Calculated properties

| Compound | System | Method | Remark | Result |
|---|---|---|---|---|
| O vacancy near the amorphous SiO₂/amorphous InGaZnO₄ interface (model 2) | mixed Ga/In/Zn coordination (1/1/2), 5.2 Å inside a-InGaZnO₄ from interface 1 | HISS | one site in one model; a nearby site is lower; a lower state of another sort isn't counted; not converged with the cell's size; a lower structure may be missing; the same calculation in HSE06 missed its lab check | effective correlation energy U (charge +1) -1.00 eV |
| amorphous indium zinc oxide (1:2 In:Zn) with one O replaced by N | O site, d(O–Zn) = 1.95, 1.98 Å and d(O–In) = 2.17, 2.28 Å in the pristine structure | DD-PBE0 | a learned potential made the glass; not checked against measurements, and a related check on crystals missed; a single hole may be bound too weakly; one site in one model | effective correlation energy U 0.47 eV |
| V_O defect in the interface region of a-HfO₂ on a-Al₂O₃ | at a depth of 0.5 Å in amorphous HfO₂ from interface 2, with 1 Al and 3 Hf nearest neighbors | DFT-HSE06 | one site in one model; this method missed its lab check | effective correlation energy U (charge 0) 1.45 eV |
| hydrogen interstitial close to the amorphous HfO₂/amorphous InGa₃Zn₂O₈ interface | site in a-InGa₃Zn₂O₈ at 0.9 Å from interface no. 1, coordinated by 1 O in the +1 state and by 1 O in the -1 state | DFT-r2SCAN | one site in one model; includes a wider rearrangement of the stack; the H stays a proton, with its electrons on the stack's own atoms; the same calculation in HSE06 missed its lab check | effective correlation energy U (charge 0) -2.24 eV |
| vacant O site near the interface of orthorhombic-phase Hf₀.₅Zr₀.₅O₂(100) on amorphous SiO₂ | 0.3 Å into the orthorhombic Hf0.5Zr0.5O2 from interface 1, at a site bonded to 1 Hf + 1 Si + 1 Zr | TASK | one site in one model; the same calculation in HSE06 missed its lab check | effective correlation energy U (charge +1) -1.16 eV; effective correlation energy U (charge 0) 1.75 eV; effective correlation energy U (charge -1) -0.13 eV |
| self-trapped holes (a peroxide at charge +2) in amorphous In-Zn oxide (In:Zn = 5:1) | on atoms within a few Å of an O site at the top of the valence band, originally bonded to Zn at 1.97 Å, Zn at 1.99 Å, In at 2.11 Å, In at 2.28 Å | DFT-HSE06 | a learned potential made the glass; not checked against measurements, and a related check on crystals missed; a single hole may be bound too weakly; one site in one model | effective correlation energy U -0.66 eV |
| interstitial H near the interface of HfO₂/SiO₂ on Si(110) | 2.7 Å into the amorphous SiO2 from interface 3, the second interface of SiO2 with HfO2, bonded to 1 O at charge +1, bonded to 1 Hf at charge -1 | DFT-r2SCAN | one site in one model; its depth differs with its charge; the same calculation in HSE06 missed its lab check | effective correlation energy U (charge 0) -2.20 eV |
| H atom in an interstitial position near the boundary between nitrided SiO₂ and 4H-SiC polar faces | in a-SiO₂ at a distance of 1.1 Å from interface 1, where the 4H-SiC (0001) Si face meets nitrided SiO₂, attached to 1 C when q = +2 and 1 Si when q = -1 | HISS | one site in one model; includes a wider rearrangement of the stack; the same calculation in HSE06 missed its lab check | effective correlation energy U (charge +1) 1.96 eV |
| self-trapped-hole peroxide state (q = +2) in a-In-Ga-Zn-O with In:Ga:Zn = 1:1:2 | within a few Å of an O site at EV, initially d(O–Zn) = 1.82, 1.91 Å and d(O–In) = 2.14 Å | HSE06 (relaxed in HSE06) | a learned potential made the glass; not checked against measurements, and a related check on crystals missed; one site in one model; its electronic state is unsure | effective correlation energy U -0.32 eV |
| O interstitial in 2:3:1 (In:Ga:Zn) amorphous In-Ga-Zn oxide | peroxo species when q = 0, r(O–In) = 2.11, 2.17 Å and, for the partner atom, r(O′–In) = 2.12, 2.12 Å | HISS | a learned potential made the glass; not checked against measurements, and a related check on crystals missed; a single hole may be bound too weakly; one site in one model; a lower form of another sort isn't counted | effective correlation energy U -0.70 eV |
| interstitial O in amorphous In-Ga oxide (In:Ga = 2:1) | at a site where it rests at charge 0 as a peroxide ion, with O bonded to In at 2.14 Å, In at 2.15 Å, and O bonded to In at 2.27 Å, In at 2.28 Å, In at 2.63 Å | HSE06 (relaxed in HSE06) | a learned potential made the glass; not checked against measurements, and a related check on crystals missed; one site in one model; includes a lasting rearrangement of the glass; a lower form of another sort isn't counted | effective correlation energy U -1.47 eV |
| N on O's site in amorphous In-Zn oxide (In:Zn = 2:1) | at an O site originally bonded to In at 2.09 Å, In at 2.22 Å, In at 2.25 Å, Zn at 2.47 Å | HSE06 (relaxed in HSE06) | a learned potential made the glass; not checked against measurements, and a related check on crystals missed; one site in one model; includes a lasting rearrangement of the glass | effective correlation energy U -2.03 eV |
| O interstitial in 10:1:1 (In:Ga:Zn) amorphous In-Ga-Zn oxide | site hosting a peroxide anion at net defect charge 0, cation–O distances 2.00 Å (Zn) and 2.14 Å (In) for one atom, 2.17 and 2.41 Å (both In) for the other | HISS | a learned potential made the glass; not checked against measurements, and a related check on crystals missed; a single hole may be bound too weakly; one site in one model; a lower form of another sort isn't counted | effective correlation energy U -0.56 eV |
| interstitial O in a-InGaZnO₄ at a reduced density of 5.24 g/cm³ | at a site where it rests at charge 0 as a peroxide ion, with O bonded to Ga at 1.87 Å, Zn at 2.11 Å, and O bonded to Ga at 1.91 Å, In at 2.54 Å | DFT-HSE06 | a learned potential made the glass; not checked against measurements, and a related check on crystals missed; a single hole may be bound too weakly; one site in one model; a lower form of another sort isn't counted | effective correlation energy U -0.96 eV |
| a-In-Zn-O (In:Zn = 1:3) containing an O_i defect | at a site where it rests at charge 0 as a peroxide ion, with O bonded to Zn at 1.99 Å, In at 2.20 Å, In at 2.52 Å, and O bonded to Zn at 1.95 Å, In at 2.14 Å | DFT-HSE06 | a learned potential made the glass; not checked against measurements, and a related check on crystals missed; a single hole may be bound too weakly; one site in one model | effective correlation energy U -0.52 eV |
| a-In-Zn-O (In:Zn = 1:1) containing an O_i defect | at a site where it rests at charge 0 as a peroxide ion, with O bonded to Zn at 2.08 Å, In at 2.18 Å, and O bonded to Zn at 1.96 Å, In at 2.19 Å, Zn at 2.36 Å | DD-PBE0 | a learned potential made the glass; not checked against measurements, and a related check on crystals missed; a single hole may be bound too weakly; one site in one model | effective correlation energy U -0.94 eV |
| self-trapped holes (a peroxide at charge +2) in amorphous In-Ga-Zn oxide (In:Ga:Zn = 1:4:1) | mean over sites at the top of the valence band | HSE06 (relaxed in HSE06) | a learned potential made the glass; not checked against measurements, and a related check on crystals missed | effective correlation energy U -0.62 eV |
| V_O defect in the interface region of a-Al₂O₃ on a-SiO₂ | at a depth of 0.6 Å in amorphous Al₂O₃ from interface 1, with 1 Al and 1 Si nearest neighbors | TASK | one site in one model; a lower structure may be missing; the same calculation in HSE06 missed its lab check | effective correlation energy U (charge +1) -0.89 eV |
| an O vacancy near the interface of amorphous Al2O3 on amorphous InGa3Zn2O8 | 4.9 Å into the amorphous InGa3Zn2O8 from interface 1, at a site bonded to 1 Ga + 1 In + 1 Zn | HISS | one site in one model; a lower structure may be missing; the same calculation in HSE06 missed its lab check | effective correlation energy U (charge +1) 0.00 eV |
| N on O's site in amorphous In-Ga-Zn oxide (In:Ga:Zn = 5:1:6) | at an O site originally bonded to Zn at 1.99 Å, In at 2.05 Å, Zn at 2.12 Å, In at 2.31 Å | HISS | a learned potential made the glass; not checked against measurements, and a related check on crystals missed; a single hole may be bound too weakly; one site in one model | effective correlation energy U 1.69 eV |
| self-trapped holes (a peroxide at charge +2) in amorphous In2O3 | on atoms within a few Å of an O site at the top of the valence band, originally bonded to In at 2.09 Å, In at 2.15 Å, In at 2.25 Å | HSE06 (relaxed in HSE06) | a learned potential made the glass; not checked against measurements, and a related check on crystals missed; one site in one model; includes a lasting rearrangement of the glass | effective correlation energy U -0.61 eV |
| O interstitial in 2:1:2 (In:Ga:Zn) amorphous In-Ga-Zn oxide | peroxo site (q = 0 geometry), O(1)–Zn 1.94/1.95 Å, O(2)–Ga 1.90 Å, O(2)–Zn 2.10 Å | DFT-r2SCAN | a learned potential made the glass; not checked against measurements, and a related check on crystals missed; a single hole may be bound too weakly; one site in one model | effective correlation energy U -0.65 eV |
| N vacancy close to the Si(111)/Si₃N₄ interface | at a depth of 4.2 Å in amorphous Si₃N₄ from interface 2, 3-fold coordinated by Si | DFT-r2SCAN | one site in one model; includes a wider rearrangement of the stack; not converged with the cell's size; the same calculation in HSE06 missed its lab check | effective correlation energy U (charge 0) 0.99 eV |
| self-trapped-hole peroxide state (q = +2) in a-In-Ga-Zn-O with In:Ga:Zn = 1:3:2 | within a few Å of an O site at EV, initially d(O–Zn) = 1.89, 1.98 Å and d(O–In) = 2.04 Å | DFT-HSE06 | a learned potential made the glass; not checked against measurements, and a related check on crystals missed; a single hole may be bound too weakly; one site in one model | effective correlation energy U -0.05 eV |
| interstitial hydrogen near the interface of SiO₂ with Si₀.₇₅Ge₀.₂₅(001) pseudomorphically strained to Si | depth 0.9 Å in Si₀.₇₅Ge₀.₂₅ (interface 2), 2-fold Si coordination for q = +1, 1-fold for q = -1 | DFT-HSE06 | one site in one model; this method missed its lab check | effective correlation energy U (charge 0) -0.34 eV |
| interstitial hydrogen close to the interface of m-HfO₂(001) with amorphous SiO₂ | site in a-SiO₂ at 1.5 Å from interface no. 1, bound to 1 O in the +1 state and to 1 Hf plus 1 Si in the -1 state | DFT-HSE06 | one site in one model; the H stays a proton, with its electrons on the stack's own atoms; this method missed its lab check | effective correlation energy U (charge 0) -2.44 eV |
| O interstitial in 4:2:3 (In:Ga:Zn) amorphous In-Ga-Zn oxide | at a site where it rests at charge 0 as a peroxide ion, with O bonded to Ga at 1.96 Å, Zn at 2.07 Å, and O bonded to Zn at 2.19 Å, In at 2.29 Å, In at 2.37 Å | HISS | a learned potential made the glass; not checked against measurements, and a related check on crystals missed; a single hole may be bound too weakly; one site in one model | effective correlation energy U -1.70 eV |
| amorphous indium gallium oxide (1:5 In:Ga) with one O replaced by N | on a host O site, original nearest neighbours Ga (1.82 Å), Ga (1.85 Å) and In (2.13 Å) | DFT-r2SCAN | a learned potential made the glass; not checked against measurements, and a related check on crystals missed; a single hole may be bound too weakly; one site in one model | effective correlation energy U 0.67 eV |
| Si dangling bond (backed by three N) near the interface of SiO2 on Si3N4 (model 2) | d_int = 2.3 Å (in a-Si₃N₄, from interface #1) | DFT-HSE06 | one site in one model; this method missed its lab check | effective correlation energy U (charge 0) 1.30 eV |
| H at an interstitial site near the interface between (001)-oriented silicon and its SiO₂ overlayer in model 2 | interface 2, 0.4 Å deep in Si, 2 bonded Si neighbours when charged +1, 1 when charged -1 | DFT-r2SCAN | one site in one model; its depth differs with its charge; the same calculation in HSE06 missed its lab check | effective correlation energy U (charge 0) -0.07 eV |
| O vacancy near the interface of Hf₀.₅Zr₀.₅O₂/SiO₂ on Si(001) | 2.3 Å into the amorphous SiO2 from interface 3, the second interface of SiO2 with Hf0.5Zr0.5O2, at a site bonded to 2 Si | DFT-HSE06 | one site in one model; includes a wider rearrangement of the stack; not converged with the cell's size; this method missed its lab check | effective correlation energy U (charge +1) -2.03 eV |
| V_O defect in the interface region of a-Al₂O₃ on a-InGaZn₄O₇ | at a depth of 5.0 Å in amorphous InGaZn₄O₇ from interface 1, with 1 Ga and 3 Zn nearest neighbors | TASK | one site in one model; includes a wider rearrangement of the stack; a lower structure may be missing; the same calculation in HSE06 missed its lab check | effective correlation energy U (charge +1) -1.26 eV |